aqueous species AsO4³⁻, tetrahedral, singlet | ωB97M-V/SMD//B3LYP-D4 with 12 explicit outer waters | mean net charge of the outer water shell from IAO population analysis: -1.03 e
pristine anatase TiO2(101), etch step *Ti + *OH + HCl(g) → *Ti-Cl + H2O(g) (HCl turning OH into H2O; once the site has reacted with 1 HCl), 1.16 nm² cell | RPBE//r2SCAN+rVV10 (remark: not checked against measurements; the barrier may be largely the molecule's release from another site) | Ea from the adsorbed state: 0.49 eV | apparent activation barrier relative to the separated reactants: 0.38 eV | ETS − E_products(ads): 0.48 eV | overall activation energy with desorption included, taken as the largest climb from any state to a later one: 0.49 eV
amorphous Al2O3 with 7.2 OH per nm², reaction [C2H3O2]* + AlMe3 → Me* + [C2H3O2]AlMe2* (AlMe3 = trimethylaluminium) at a full inhibitor layer of acetic acid (bound by AcOH + OH* → C2H3O2* + H2O; 5.4 per nm²), less one molecule per cell,, 1.11 nm² cell | ωB97M-V//r2SCAN+rVV10 (remark: not checked against measurements; one patch of a glass that a learned potential made; the reference layer relaxed to a lower form; the slab has a lower form) | ΔETS (vs. separated reactants): 0.40 eV | activation barrier relative to the adsorbed state: 1.93 eV
porous OSG (SiCOH) with CH3/Si = 2/3 (Si27C18O45H54 cell), one CH4 molecule | PBE0-D3(BJ) on r2SCAN+rVV10 geometries (remark: not checked against measurements; the glass is a bond-switching model; in some cells a lower path may be missing, or the top is approximate, as no saddle converged, or one of the path's saddles is unconfirmed, so the barrier may be too low, or the gas only turns or shifts at the saddle, or what the saddle joins is unconfirmed) | median permeation barrier over 5 cells (highest point on the lowest-barrier path through the glass, relative to the free gas): -0.16 eV | energy barrier for diffusion along the easiest path through the glass (highest point minus lowest-energy site, median of 5 supercells): 0.11 eV
diamond cubic Si, Te_Si, charge +1, 1 unpaired electron | GGA-PBEsol (remark: from a small supercell, whose images affect the defect strongly; sensitive to a small gap between the defect's levels) | stretching force constant between tellurium and each of its 3 nearest silicon atoms: 3.9 eV/Å² | Te–Si stretching force constant for the 4th nearest Si atom: 4.4 eV/Å²
the aqueous conversion of [Hf(C3H2O4)2(H2O)3] (distorted pentagonal bipyramidal, singlet, ligand bound by 4 carboxyl O) to [Hf(C3H2O4)(C3H3O4)(OH)(H2O)3] (pentagonal bipyramidal, singlet, ligand bound by 3 carboxyl O, protonated at carboxyl O), balanced by liquid water; ligand, in any protonation state: malonate | PBE0-D3(BJ)/SMD//B3LYP-D4 with no outer waters (remark: not checked against measurements) | standard Gibbs energy change (ΔG°, 25 °C): 9.9 kJ mol⁻¹
amorphous InGaZnO4, Ga atom (bonded to 4 O; 3.75 Å from the defect) at an O vacancy holding one H (charge -1; as H on metal; the missing O was bonded to 3 In and 1 Ga; nearest metals Ga at 2.0 Å, Ga at 2.2 Å, In at 2.3 Å, In at 2.3 Å and In at 2.9 Å) | LAK on r2SCAN geometries (remark: such values missed their lab check; a learned potential made the glass; metals trap two of the electrons, and in HSE06 such forms are almost never as stable as charge +1; includes a lasting rearrangement of the glass) | ⁷¹Ga quadrupole coupling C_Q (eQV_zz/h): 15.2 MHz
dissociation of adsorbed MoO2Cl into adsorbed MoOCl and O on O-precovered Mo(110) (8.0 O atoms per nm²), 1.12 nm² cell | optB88-vdW//rev-vdW-DF2 (remark: this method puts whole depositions too far uphill; the layer rearranges into a higher form than its reference, and a lower one may exist) | ΔE_rxn (species adsorbed separately): -0.02 eV
amorphous In-Ga-Zn-O (In:Ga:Zn = 1:3:6), 42 Zn atoms, defect-free, quenched sample 2 | r²SCAN (remark: not checked against measurements; a learned potential made the glass) | average initial-state Zn 1s binding energy shift of the 28 atoms coordinated by 4 O, relative to the average over all Zn atoms: 0.00 eV | average initial-state Zn 1s binding energy shift of the 12 atoms coordinated by 5 O, relative to the average over all Zn atoms: -0.10 eV
splitting of RhCl(CO)2* into RhCl(CO)* and CO* on the (111) face of rhodium with preadsorbed chlorine at 6.0 × 10¹⁴ cm⁻², 1.01 nm² cell | harmonic transition-state theory on optB88-vdW//rev-vdW-DF2 (remark: the same calculation in rev-vdW-DF2 missed its lab check on clean surfaces' barriers; an adsorbed state may be short-lived; may be too fast, as any rise to the separated fragments isn't counted) | log10 k_fwd (s⁻¹) at 200 °C: 7.6 | log10 k_fwd (s⁻¹) at 300 °C: 8.6 | log10 k_fwd (s⁻¹) at 400 °C: 9.2
gas-phase electron-impact dissociative ionization e + Sn(SiH3)2 → Sn(SiH3)⁺ + SiH3 + 2e | PBE0-D3(BJ)//ωB97X-D3(BJ) (remark: not checked against measurements) | thermochemical onset at 0 K: 9.36 eV
wurtzite-type Al0.75Sc0.25N with zinc substituted on 2.08% and silicon on 2.08% of the cation sites, stress-free, one quasi-random Al34Sc12SiZnN48 cell | r2SCAN+rVV10 | Q_Bader(Al), mean: 2.50 e | Q_Bader(Sc), mean: 1.88 e | Q_Bader(Zn), mean: 1.08 e | Q_Bader(Si), mean: 3.13 e | Q_Bader(N), mean: -2.33 e
freestanding ZrO2 membrane with (010) faces and 6 cation layers, derived from the polar oIII polymorph (Pca2_1), polar axis c, with 2 H2O taken up on each face per 27 Å² cell | PBEsol on r2SCAN+rVV10 geometries (remark: the same calculation in r2SCAN+rVV10 missed its lab check) | γ_surf (mean of both faces, relative to the crystal and free H2O at 0 K): -0.17 J m⁻² | ΔE per adsorbed H2O with respect to the clean film (negative when adsorption is favored): -1.576 eV
clean TiN(100), reaction MoF6 → MoF6* (between the inhibitors) at a full inhibitor layer of ethanol (bound by EtOH → C2H5O* + ½ H2; 6.7 per nm²), 1.78 nm² cell | optB88-vdW//r2SCAN+rVV10 (remark: not checked against measurements; the top may be a constrained point on the way into the layer) | ΔETS (vs. separated reactants): -0.36 eV
Y-doped wurtzite Al0.75Sc0.25N with Y on 8.33% of cation sites, (0001) film at +2% biaxial strain, one quasi-random Al32Sc12Y4N48 cell, uniform polarization reversal through the layered hexagonal structure | GGA-PBEsol (remark: the same calculation in r2SCAN+rVV10 missed its lab check; real films switch at far lower fields) | Ec (intrinsic, max. path slope, forward): 14.1 MV/cm | intrinsic coercive field from max. dE/dP along the path, backward switching: 12.8 MV/cm
the reaction chain-C6* → CCCC* + C2* on Al/Ir-terminated IrAl(110), chain-C6: a chain of bare carbon atoms | RPBE//rev-vdW-DF2 (remark: not checked against measurements) | ΔE_rxn (species adsorbed separately): -0.03 eV